First-principles data

| Compound | Space group | Method | ΔE (vs. P212121 phase) [meV per atom] |
|---|---|---|---|
| α-tellurium(IV) oxide | - | SevenNet-0 (machine-learned potential) | 6.27 |
| germanium(II) fluoride | P42/mnm | rev-vdW-DF2 | 138.9 |